When CSi2O6 (C2) is calculated with LAK, the mean electron mass is 0.50 electron masses.